Computed values

* Si₃N₄ (trisilicon tetranitride), Si PKA, β-Si₃N₄ structure, PKA coordinated by 4 N, 182-atom supercell, 0 K, recoil toward a bonded neighbor ~3° off that bond axis, 3° from the direction to a bonded atom, 90° from the c axis, impact parameter 0.1 Å with the N atom 1.7 Å ahead, single trajectory at a PKA energy of 22.6 eV: RPBE on r2SCAN geometries (remark: not checked against measurements) stored energy E_stored of the displacement damage after structural relaxation 8.95 eV
* MgO (magnesium monoxide) (space group Fm3̄m, #225), O PKA, E_PKA = 20.6 eV, one run, T = 0 K, 184 atoms, CN = 6 (Mg), initial velocity ≈3° off [110] and 44° off the PKA→bonded neighbor vector, impact parameter b = 0.2 Å to O 3.0 Å ahead: PBEsol on r2SCAN geometries (remark: not checked against measurements) stored energy E_stored of the displacement damage after structural relaxation 9.32 eV
* ordered Si₀.₅Ge₀.₅ (space group F4̄3m, #216), Si PKA, one 10.9 eV recoil event along [0.34 0.92 -1] in a 144-atom cell at 0 K, 4-fold coordinated by Ge, launched 49° from the vector to a bonded neighbour, initial line of flight passing 1.0 Å from the Si atom 3.8 Å ahead: PBEsol on r2SCAN geometries (remark: not checked against measurements) stored energy E_stored of the displacement damage after structural relaxation 5.49 eV
* Al₂O₃ (aluminum(III) oxide), O PKA, α-Al2O3 structure type, 4 coordinating Al atoms, supercell of 190 atoms at 0 K, launched along [-0.23 1 -0.77 0.51] with 39.1 eV of kinetic energy, 55° from the vector to a coordinating atom, O atom 2.6 Å ahead lying 0.7 Å off the recoil line, individual trajectory: RPBE on r2SCAN geometries (remark: not checked against measurements) stored energy E_stored of the displacement damage after structural relaxation 10.94 eV
* SiC (carborundum) (space group P6₃mc, #186), C PKA, 4H stacking, struck atom on one of the non-equivalent sites with 4 Si first neighbours, 0 K cell of 192 atoms, knock-on direction [-0.03 -0.97 1 0.8], tilted 57° from the vector to a bonded neighbour, Si atom 4.1 Å ahead along the recoil line and 1.6 Å off it, individual trajectory with 22.6 eV initial kinetic energy: r2SCAN (remark: not checked against measurements) stored energy E_stored of the displacement damage after structural relaxation 11.73 eV
* SiO2, recoiling O atom, α-quartz structure, bonded to 2 Si, 180-atom cell at 0 K, kicked along [1 -0.75 -0.25 0.2], 66° from pointing at a bonded neighbour, on a line that passes 1.4 Å from the O atom 3.0 Å ahead, one trajectory after a recoil of 17.2 eV: HSE06 on r2SCAN geometries (remark: not checked against measurements) stored energy E_stored of the displacement damage after structural relaxation 7.92 eV
* AlN (space group P63mc), recoiling Al atom, wurtzite structure, bonded to 4 N, 192-atom cell at 0 K, kicked about 3° off the line of one of its bonds, away from that neighbour, 67° from pointing at a bonded neighbour, 72° from the c axis, on a line that passes 1.3 Å from the Al atom 4.2 Å ahead: r2SCAN molecular dynamics (remark: not checked against measurements) stored energy E_stored of the relaxed displacement damage from a primary knock-on atom of 29.7 eV 11.58 eV
* HfO₂ (hafnium(IV) oxide), Hf PKA, monoclinic baddeleyite structure, axes a < b < c, β = 99°, bonded to 7 O, 192-atom cell at 0 K, kicked about 3° off [100], 33° from pointing at a bonded neighbour, on a line that passes 1.1 Å from the O atom 1.7 Å ahead: r2SCAN molecular dynamics (remark: not checked against measurements) stored energy E_stored of the relaxed displacement damage from a primary knock-on atom of 14.3 eV 2.84 eV